Simulation summary

Task: estimate the harmonic transition-state theory on RPBE//rev-vdW-DF2 result for RuOF₄(ads) → RuF₄(ads) + O(ads) on Ru(0001) at a Zn precoverage of 15.7 nm⁻² (supercell area of 1.02 nm²) (remark: an adsorbed state may be short-lived; the barrier may be far too high, as the path may not begin at the reactant's lowest pose; may be too fast, as any rise to the separated fragments isn't counted).
Answer: log10 k_fwd (s⁻¹) at 200 °C 1.8, log10 k_fwd (s⁻¹) at 300 °C 3.5 and log10 k_fwd (s⁻¹) at 400 °C 4.7

Task: estimate the harmonic transition-state theory on r²SCAN+rVV10//rev-vdW-DF2 result for SiI₂N(CH₃)₂* → N(CH₃)₂* + SiI₂* on the Sc/Si-terminated ScSi(010) surface (lattice parameters c < a < b) (remark: the same calculation in rev-vdW-DF2 missed its lab check on barriers; a reactant or product has no intact minimum; further bonds break past the saddle).
Answer: log10 k_fwd (s⁻¹) at 200 °C 4.9, log10 k_fwd (s⁻¹) at 300 °C 6.4 and log10 k_fwd (s⁻¹) at 400 °C 7.5

Q: What does harmonic transition-state theory on rev-vdW-DF2 give for the reaction MoO2(acac)2* → MoO(acac)2* + O* on Mo(110) precovered with 4.6 NH per nm² (1.75 nm² cell, acac: acetylacetonate) (remark: this method missed its lab check on clean surfaces' barriers; the barrier may be too high, as the path starts above the reactants' lowest state; the layer rearranges into a higher form than its reference, and a lower one may exist; may be too fast, as any rise to the separated fragments isn't counted)?
A: The log10 k_fwd (s⁻¹) at 200 °C is 7.2, the log10 k_fwd (s⁻¹) at 300 °C is 8.3, the log10 k_fwd (s⁻¹) at 400 °C is 9.1 and the log10 γ (reaction probability per gas-phase collision with the surface, no blocking by the layer, 300 °C) is 0.0.

Q: What does harmonic transition-state theory on r²SCAN+rVV10//rev-vdW-DF2 give for SiFI₃* → SiI₃* + F* on the Mo/Si-terminated (110) surface of tetragonal MoSi₂ (remark: the same calculation in rev-vdW-DF2 missed its lab check on barriers; the saddle has no imaginary mode on a rigid slab; it probably has a faster way to split; an earlier saddle may be higher)?
A: The log10 k_fwd (s⁻¹) at 200 °C is 5.1, the log10 k_fwd (s⁻¹) at 300 °C is 6.4, the log10 k_fwd (s⁻¹) at 400 °C is 7.3, the log10 of the backward rate constant in site⁻¹ s⁻¹ at 300 °C and unit coverages is 8.7 and the log10 of the reactive sticking coefficient at 300 °C is 0.0.

Task: estimate the harmonic transition-state theory on r²SCAN+rVV10//rev-vdW-DF2 result for SiCl₄* scission to SiCl₃* + Cl* over Ni-terminated δ-phase Ni₂Si (100) (lattice axes b < a < c) carrying 5.7 preadsorbed CO per nm² (supercell area of 1.05 nm²) (remark: the same calculation in rev-vdW-DF2 missed its lab check on clean surfaces' barriers; the layer rearranges into a higher form than its reference, and a lower one may exist; may be too fast, as any rise to the separated fragments isn't counted).
Answer: log10 k_fwd (s⁻¹) at 200 °C 4.8, log10 k_fwd (s⁻¹) at 300 °C 6.0 and log10 k_fwd (s⁻¹) at 400 °C 6.8

Task: estimate the harmonic transition-state theory on optB88-vdW//rev-vdW-DF2 result for the reaction Rh(MeCp)(chd)* → Rh(cyclo[CH2CHCHCHCHCH])(MeCp)* + H* on Rh(211) precovered with 7.9 NH per nm² (1.78 nm² cell, chd: 1,3-cyclohexadiene) (remark: the same calculation in rev-vdW-DF2 missed its lab check on clean surfaces' barriers; the barrier may be too low, as DFT didn't follow the whole path; may be too fast, as any rise to the separated fragments isn't counted).
Answer: log10 k_fwd (s⁻¹) at 200 °C -9.5, log10 k_fwd (s⁻¹) at 300 °C -6.1, log10 k_fwd (s⁻¹) at 400 °C -3.7 and log10 γ (reaction probability per gas-phase collision with the surface, no blocking by the layer, 300 °C) -13.5

Task: estimate the harmonic transition-state theory on r²SCAN+rVV10//rev-vdW-DF2 result for the reaction AlH(CH3)2* → AlH(CH3)* + CH3* on Al-terminated RuAl(100) precovered with 1.9 dmbd per nm² (1.61 nm² cell, dmbd: 2,3-dimethylbutadiene) (remark: the same calculation in rev-vdW-DF2 missed its lab check on clean surfaces' barriers).
Answer: log10 k_fwd (s⁻¹) at 200 °C 4.0, log10 k_fwd (s⁻¹) at 300 °C 5.6, log10 k_fwd (s⁻¹) at 400 °C 6.7 and log10 γ (reaction probability per gas-phase collision with the surface, no blocking by the layer, 300 °C) 0.0

Task: estimate the harmonic transition-state theory on rev-vdW-DF2 result for the reaction CH3N(CH3)CH2CHN(CH3)CH3* → CH3N(CH3)CHCH2* + N(CH3)2* on Ni/Si-terminated NiSi(010) (axes b < a < c) (remark: this method missed its lab check on barriers).
Answer: log10 k_fwd (s⁻¹) at 200 °C 1.1, log10 k_fwd (s⁻¹) at 300 °C 3.4, log10 k_fwd (s⁻¹) at 400 °C 5.1 and log10 of the backward rate constant in site⁻¹ s⁻¹ at 300 °C and unit coverages -5.3

Task: estimate the harmonic transition-state theory on r²SCAN+rVV10//rev-vdW-DF2 result for the reaction H2* → 2 H* on Ir(111) precovered with 1.2 (Cp) per nm² (1.61 nm² cell) (remark: the same calculation in rev-vdW-DF2 missed its lab check on clean surfaces' barriers; the saddle is mainly another motion than the bond's breaking).
Answer: log10 k_fwd (s⁻¹) at 200 °C 11.6, log10 k_fwd (s⁻¹) at 300 °C 11.8, log10 k_fwd (s⁻¹) at 400 °C 12.0, log10 of the backward rate constant in site⁻¹ s⁻¹ at 300 °C and unit coverages 4.4 and log10 γ (reaction probability per gas-phase collision with the surface, no blocking by the layer, 300 °C) -0.5

Task: estimate the harmonic transition-state theory on RPBE//rev-vdW-DF2 result for the elementary step Mo(CO)₅* + * → Mo(CO)₄* + CO* on Si-terminated Mo₅Si₃(110) (remark: a ligand is bound by another atom than usual).
Answer: log10 k_fwd (s⁻¹) at 200 °C 7.8, log10 k_fwd (s⁻¹) at 300 °C 8.8 and log10 k_fwd (s⁻¹) at 400 °C 9.4

Task: estimate the harmonic transition-state theory on RPBE//rev-vdW-DF2 result for the reaction RuO₄* → RuO₃* + O* on Ru/Si-terminated CsCl-type RuSi(110) with 16.5 Ru per nm² preadsorbed (supercell area of 0.97 nm²) (remark: the surface itself rearranges; it may split as it lands; the program warned about an electronic state; may be too fast, as any rise to the separated fragments isn't counted).
Answer: log10 k_fwd (s⁻¹) at 200 °C 12.3, log10 k_fwd (s⁻¹) at 300 °C 12.4 and log10 k_fwd (s⁻¹) at 400 °C 12.5

Q: What does harmonic transition-state theory on RPBE//rev-vdW-DF2 give for the reaction Cu(iPr-amd)* → Cu(CH3CH(CH2)NC(CH3)NCH(CH3)CH3)* + H* on Al-terminated θ-CuAl2(001) precovered with 16.4 H per nm² (1.83 nm² cell, iPr-amd: N,N'-diisopropylacetamidinate) (remark: the surface itself rearranges; the layer rearranges into a higher form than its reference, and a lower one may exist; may include a further rebuilding of the surface; may be too fast, as any rise to the separated fragments isn't counted)?
A: The log10 k_fwd (s⁻¹) at 200 °C is -9.4, the log10 k_fwd (s⁻¹) at 300 °C is -5.6 and the log10 k_fwd (s⁻¹) at 400 °C is -2.9.

Q: What does harmonic transition-state theory on RPBE//rev-vdW-DF2 give for the reaction SiH(CH3)2* → Si(CH3)2* + H* on Pt(111) (remark: no saddle was found on the path)?
A: The log10 k_fwd (s⁻¹) at 200 °C is 13.0, the log10 k_fwd (s⁻¹) at 300 °C is 13.1, the log10 k_fwd (s⁻¹) at 400 °C is 13.1 and the log10 of the backward rate constant in site⁻¹ s⁻¹ at 300 °C and unit coverages is 3.9.

Q: What does harmonic transition-state theory on optB88-vdW//rev-vdW-DF2 give for the reaction Al(N(CH3)2)2(Cp)* → Al(N(CH3)2)(Cp)* + N(CH3)2* on Al/Cu-terminated η2-CuAl(001) (axes b < c < a) (remark: the same calculation in rev-vdW-DF2 missed its lab check on barriers; an adsorbate's ring lies on the surface, and has nearly left its metal)?
A: The log10 k_fwd (s⁻¹) at 200 °C is 6.4, the log10 k_fwd (s⁻¹) at 300 °C is 8.0 and the log10 k_fwd (s⁻¹) at 400 °C is 9.1.

Task: estimate the harmonic transition-state theory on rev-vdW-DF2 result for the reaction Ni(dmap)* → Ni(CH3N(CH3)CH2C(CH3)O)* + H* on Al-terminated NiAl(100) (dmap: 1-dimethylamino-2-propoxide) (remark: this method missed its lab check on barriers; the barrier may be too low, as DFT didn't follow the whole path).
Answer: log10 k_fwd (s⁻¹) at 200 °C 0.7, log10 k_fwd (s⁻¹) at 300 °C 3.0, log10 k_fwd (s⁻¹) at 400 °C 4.7 and log10 of the backward rate constant in site⁻¹ s⁻¹ at 300 °C and unit coverages 3.6

Task: estimate the harmonic transition-state theory on rev-vdW-DF2 result for splitting of SiICH₃* into CH₃* + SiI* on the mixed silicon/titanium-terminated Ti₅Si₃(0001) surface (remark: this method missed its lab check on barriers; the program warned about an electronic state; the saddle has no imaginary mode on a rigid slab).
Answer: log10 k_fwd (s⁻¹) at 200 °C 1.0, log10 k_fwd (s⁻¹) at 300 °C 3.2, log10 k_fwd (s⁻¹) at 400 °C 4.8 and log10 of the backward rate constant in site⁻¹ s⁻¹ at 300 °C and unit coverages 0.5

Task: estimate the harmonic transition-state theory on RPBE//rev-vdW-DF2 result for the reaction Al(N(CH3)2)(dmap)* → Al(dmap)* + N(CH3)2* on Al-terminated Ni2Al3(10-11) (dmap: 1-dimethylamino-2-propoxide).
Answer: log10 k_fwd (s⁻¹) at 200 °C 4.1, log10 k_fwd (s⁻¹) at 300 °C 5.7, log10 k_fwd (s⁻¹) at 400 °C 6.9 and log10 of the backward rate constant in site⁻¹ s⁻¹ at 300 °C and unit coverages 3.1

Task: estimate the harmonic transition-state theory on rev-vdW-DF2 result for the reaction tmm* → CH2CCH2* + CH2* on Hf/N-terminated HfN(100) (tmm: trimethylenemethane) (remark: this method missed its lab check on barriers).
Answer: log10 k_fwd (s⁻¹) at 200 °C -8.0, log10 k_fwd (s⁻¹) at 300 °C -4.3, log10 k_fwd (s⁻¹) at 400 °C -1.7 and log10 of the backward rate constant in site⁻¹ s⁻¹ at 300 °C and unit coverages 7.2

Q: What does harmonic transition-state theory on rev-vdW-DF2 give for the dissociation of Mo(NH₃)Br* into MoBr* and NH₃* on Mo/N-terminated β-Mo₂N(001) (remark: this method missed its lab check on barriers)?
A: The log10 k_fwd (s⁻¹) at 200 °C is 6.1, the log10 k_fwd (s⁻¹) at 300 °C is 7.2 and the log10 k_fwd (s⁻¹) at 400 °C is 8.0.

Task: estimate the harmonic transition-state theory on r²SCAN+rVV10//rev-vdW-DF2 result for SiH₄* → SiH₃* + H* on Mo₃Si(110), Si-terminated, 3.7 PF₃ nm⁻² precoverage (supercell area of 1.35 nm²) (remark: the same calculation in rev-vdW-DF2 missed its lab check on clean surfaces' barriers; the layer rearranges into a higher form than its reference, and a lower one may exist).
Answer: log10 k_fwd (s⁻¹) at 200 °C 11.3, log10 k_fwd (s⁻¹) at 300 °C 11.7, log10 k_fwd (s⁻¹) at 400 °C 12.0, log10 of the backward rate constant in site⁻¹ s⁻¹ at 300 °C and unit coverages 12.4 and log10 γ (reaction probability per gas-phase collision with the surface, no blocking by the layer, 300 °C) 0.0

Task: estimate the harmonic transition-state theory on r²SCAN+rVV10//rev-vdW-DF2 result for AlH₃Br(ads) → AlH₃(ads) + Br(ads) on Al-terminated D023-ZrAl₃(110) (remark: the same calculation in rev-vdW-DF2 missed its lab check on barriers).
Answer: log10 k_fwd (s⁻¹) at 200 °C 11.0, log10 k_fwd (s⁻¹) at 300 °C 11.2, log10 k_fwd (s⁻¹) at 400 °C 11.4 and log10 of the backward rate constant in site⁻¹ s⁻¹ at 300 °C and unit coverages 7.9

Q: What does harmonic transition-state theory on RPBE//rev-vdW-DF2 give for the reaction Pt(CH3)2(CO)2* + H* → Pt(CH3)(CO)2* + CH4* on Si-terminated PtSi(011) (axes b < a < c) precovered with 2.5 H per nm² (1.58 nm² cell) (remark: it may split as it lands; may be too fast, as any rise to the separated fragments isn't counted)?
A: The log10 of the forward rate constant in s⁻¹ at 200 °C, per site at unit coverages is -0.6, the log10 of the forward rate constant in s⁻¹ at 300 °C, per site at unit coverages is 1.8 and the log10 of the forward rate constant in s⁻¹ at 400 °C, per site at unit coverages is 3.5.

Q: What does harmonic transition-state theory on rev-vdW-DF2 give for *Al(C₂H₅)₃ → *Al(C₂H₅)₂ + *C₂H₅ on RhAl(110) (Al/Rh-terminated, Rh precoverage 15.8 nm⁻²) (supercell area of 1.01 nm²) (remark: this method missed its lab check on clean surfaces' barriers; an adsorbed state may be short-lived; it may split as it lands; may be too fast, as any rise to the separated fragments isn't counted)?
A: The log10 k_fwd (s⁻¹) at 200 °C is 11.9, the log10 k_fwd (s⁻¹) at 300 °C is 12.0 and the log10 k_fwd (s⁻¹) at 400 °C is 12.1.

Q: What does harmonic transition-state theory on r²SCAN+rVV10//rev-vdW-DF2 give for AlI₃* → AlI₂* + I* on Al₃Ta(110), Al-terminated, 3.6 N(CH₃)₂ nm⁻² precoverage (supercell area of 1.4 nm²) (remark: the same calculation in rev-vdW-DF2 missed its lab check on clean surfaces' barriers; the layer rearranges into a higher form than its reference, and a lower one may exist; it may split as it lands; no saddle, and the path may rise further; may be too fast, as any rise to the separated fragments isn't counted)?
A: The log10 k_fwd (s⁻¹) at 200 °C is 2.1, the log10 k_fwd (s⁻¹) at 300 °C is 3.9 and the log10 k_fwd (s⁻¹) at 400 °C is 5.1.

Task: estimate the harmonic transition-state theory on optB88-vdW//rev-vdW-DF2 result for the formation of CH₃* and H* from CH₄* on the Al/Co-terminated CoAl(110) slab with Al(CH₃) preadsorbed at a surface density of 6.6 nm⁻² (supercell area of 0.91 nm²) (remark: the same calculation in rev-vdW-DF2 missed its lab check on clean surfaces' barriers; the barrier may be too high, as the path starts above the reactants' lowest state).
Answer: log10 k_fwd (s⁻¹) at 200 °C -4.0, log10 k_fwd (s⁻¹) at 300 °C -1.5, log10 k_fwd (s⁻¹) at 400 °C 0.2 and log10 γ (reaction probability per gas-phase collision with the surface, no blocking by the layer, 300 °C) -12.9

Task: estimate the harmonic transition-state theory on optB88-vdW//rev-vdW-DF2 result for the reaction Si(CH3)3(OC(CH3)(CHC(CH3)(O)))* → acac* + Si(CH3)3* on Co(0001) (acac: acetylacetonate) (remark: the same calculation in rev-vdW-DF2 missed its lab check on barriers).
Answer: log10 k_fwd (s⁻¹) at 200 °C 0.2, log10 k_fwd (s⁻¹) at 300 °C 2.2, log10 k_fwd (s⁻¹) at 400 °C 3.7, log10 of the backward rate constant in site⁻¹ s⁻¹ at 300 °C and unit coverages 3.0 and log10 of the reactive sticking coefficient at 300 °C -1.3

Task: estimate the harmonic transition-state theory on RPBE//rev-vdW-DF2 result for W(C₂H₄)Br(a) → WBr(a) + C₂H₄(a) on the tungsten (110) surface.
Answer: log10 k_fwd (s⁻¹) at 200 °C -2.0, log10 k_fwd (s⁻¹) at 300 °C 0.6, log10 k_fwd (s⁻¹) at 400 °C 2.3 and log10 of the backward rate constant in site⁻¹ s⁻¹ at 300 °C and unit coverages 1.2

Q: What does harmonic transition-state theory on r²SCAN+rVV10//rev-vdW-DF2 give for Ti(CH₃)Cl* → Ti(CH₃)* + Cl* on Al₃Ti(110), Al-terminated, 5.7 Al(CH₃) nm⁻² precoverage (supercell area of 1.4 nm²) (remark: the same calculation in rev-vdW-DF2 missed its lab check on clean surfaces' barriers; the layer has a lower arrangement that the search missed; the barrier may be too high, as the path starts above the reactants' lowest state; the layer rearranges into a higher form than its reference, and a lower one may exist; the search may have missed a lower arrangement of the layer)?
A: The log10 k_fwd (s⁻¹) at 200 °C is 1.8, the log10 k_fwd (s⁻¹) at 300 °C is 3.7 and the log10 k_fwd (s⁻¹) at 400 °C is 5.0.

Task: estimate the harmonic transition-state theory on optB88-vdW//rev-vdW-DF2 result for the formation of SiHCl₂* and H* from SiH₂Cl₂* on the Co/Si-terminated CoSi(100) slab with Cl preadsorbed at an areal density of 8.5 nm⁻² (supercell area of 1.17 nm²) (remark: the same calculation in rev-vdW-DF2 missed its lab check on clean surfaces' barriers; the surface itself rearranges; it may split as it lands; getting through the layer probably has a higher barrier).
Answer: log10 k_fwd (s⁻¹) at 200 °C -0.8, log10 k_fwd (s⁻¹) at 300 °C 1.4 and log10 k_fwd (s⁻¹) at 400 °C 2.9